[transition-state theory on HSE06-D3(BJ)//r2SCAN+rVV10] clean Si(001)-2×1, reaction C2H4(g) → C2H4* (addition to dangling bonds; one C atom bonds to each site) at the two atoms of one dimer (bare Ge and bare Ge), 2.36 nm² cell (remark: r2SCAN+rVV10 missed its lab check on barriers): log10 of the rate constant of crossing the barrier in s⁻¹ (from the adsorbed state, 800 °C) = 10.6, log10 of the rate constant of crossing the barrier in s⁻¹ (from the adsorbed state, 1000 °C) = 10.9
[ωB97M-V without VV10//ωB97X-D3(BJ)] gaseous SiCl2(NMe2), name: dichloro(dimethylamido)silicon (remark: not checked against measurements): mean static electronic polarizability = 13.8 Å³
[r2SCAN on r2SCAN+rVV10 geometries] p(2×2)-O/Ir(111) (0.25 ML, fcc hollow), Cl atom (bonded to Si; one of 5 alike) of intact adsorbed Si2Cl6, surface concentration Γ = 0.98 nm⁻² (remark: at best metastable, as a reacted form is lower; a charge-transfer final state, so the main line may lie higher): Bader charge of Cl (with the core hole, counting its charge) = -0.05 e, adsorbate's gain of Bader electrons with the core hole (which overstates the charge transfer) = 0.50
[LAK on r2SCAN geometries] amorphous InGaZnO_x (In/Ga/Zn molar ratio 4/2/3), O atom (bonded to 2 In and 2 Zn; 3.26 Å from the defect) at an O vacancy holding one H (charge +1; as H on metal; the missing O was bonded to 2 In and 2 Zn; nearest metals In at 2.0 Å, Zn at 2.2 Å, In at 2.3 Å, Zn at 2.6 Å and In at 3.4 Å) (remark: such values missed their lab check; a learned potential made the glass; the sign means little, as η is near 1): quadrupole coupling C_Q of ¹⁷O = -0.81 MHz
[HSE06 on r2SCAN geometries] InGaZnO4 in a low-density amorphous state at 5.24 g/cm³, O atom (bonded to 1 Ga and 2 Zn at 1.86 to 1.95 Å), sample 2, generated by quenching, no defect introduced (remark: such values missed their lab check; a learned potential made the glass): quadrupole coupling C_Q of ¹⁷O = -3.53 MHz
[scalar-relativistic MP2] isolated neutral Co–Y atom pair, lowest-energy state found, with respect to the isolated atoms (remark: not checked against measurements; less sure, as one determinant describes the pair poorly; far from CCSD(T), as second order isn't enough): interaction energy (1.3 Å apart) = 13.98 eV, interaction energy (1.4 Å apart) = 4.260 eV, interaction energy (1.5 Å apart) = -1.561 eV, interaction energy (1.6 Å apart) = -4.333 eV
[r2SCAN] amorphous InGaZnO_x (In/Ga/Zn molar ratio 2/2/1), Zn atom (neighbours O at 1.87, 1.98, 2.02 and 2.03 Å; nearest metal Zn at 3.08 Å), sample 1, generated by quenching, no defect introduced (remark: not checked against measurements; a learned potential made the glass): initial-state Zn 1s binding-energy shift (relative to its element's mean in the defect-free film) = -0.02 eV
[HSE06 ΔSCF on r2SCAN+rVV10 geometries] bare amorphous Al2O3 substrate, surface Al atom (bonded to 5 O; 2.4 Å below the adsorbate-free surface's top heavy atom) beside reacted AlMe3 (split into C2H6Al (on Al and O) and CH3 (on Al)), surface concentration Γ = 0.90 nm⁻² (remark: its lab check passed, but had no case like this; one small patch, and a learned potential made the glass; other products may be lower): core-level Al 2p3/2 binding-energy shift (relative to the substrate's own line) = 0.00 eV
[scalar-relativistic Hartree-Fock] isolated neutral Te–Cs atom pair, lowest-energy state found, with respect to the isolated atoms (remark: not checked against measurements): interaction energy (0.8 Å apart) = 821.9 eV, interaction energy (0.9 Å apart) = 530.2 eV, interaction energy (1 Å apart) = 347.9 eV, interaction energy (1.1 Å apart) = 235.0 eV, interaction energy (1.2 Å apart) = 163.2 eV, interaction energy (1.3 Å apart) = 115.7 eV
[LAK on r2SCAN geometries] amorphous InGaZnO_x (In/Ga/Zn molar ratio 3/1/1), In atom (neighbours O at 2.10, 2.11, 2.20 and 2.21 Å; H at 1.82 Å; nearest metal In at 3.24 Å; 1.82 Å from the defect) at an O vacancy holding one H (charge +1; as H on metal; the missing O was bonded to 1 In and 3 Zn; nearest metals Zn at 2.0 Å, Zn at 2.1 Å, Zn at 2.4 Å, In at 2.5 Å and In at 3.0 Å) (remark: such values missed their lab check, which had only other elements; a learned potential made the glass): quadrupole coupling C_Q of ¹¹⁵In = -116 MHz, field-gradient asymmetry η = 0.71
[transition-state theory on rev-vdW-DF2//r2SCAN+rVV10] clean Mo(110) surface, reaction Mo(CO)6 → Mo(CO)5* + CO* at a full inhibitor layer of trimethylamine (bound by NMe3 → C3H8N* + ½ H2; 3.3 per nm²), less one molecule per cell,, 1.54 nm² periodic slab, gas held at 10 Pa (remark: not checked against measurements; from a constrained structure, not a true saddle; the inhibitors move aside, over an unknown barrier; with estimated vibrations): log10 of the net rate per site in s⁻¹, ignoring competing reactions (150 °C) = 4.2, log10 of the net rate per site in s⁻¹, ignoring competing reactions (250 °C) = 4.2, log10 of the net rate per site in s⁻¹, ignoring competing reactions (350 °C) = 4.1
[ωB97M-V//r2SCAN+rVV10] methylated amorphous SiO2 as a model for SiOCH, with 2.8 Si–CH3 nm⁻² and 1.4 OH nm⁻², reaction OH* + tBuCOOH → O2CtBu* + H2O (tBuCOOH = pivalic acid), slab cell with a surface area of 1.45 nm² (remark: r2SCAN+rVV10 missed its lab check on barriers; one patch of a glass that a learned potential made; the slab may have a lower form): activation barrier (from the adsorbed state) = 1.01 eV, transition-state energy (relative to the separated reactants) = 0.09 eV